DFT results

Compound  Case  Theory  Remark  Mean bond length of Sr [Å]  Shortest bond of Sr [Å]  Effective coordination number of Sr  Largest displacement of Sr from its ideal site [Å]  Mean bond length of Ti [Å]  Shortest bond of Ti [Å]
Ruddlesden-Popper Sr5Ti4O13 with 1 Sn for Ti in 2 formula units  stress-free, space group C2  r²SCAN+rVV10  not checked against measurements  2.707  2.467  10.2  0.08  1.954  1.924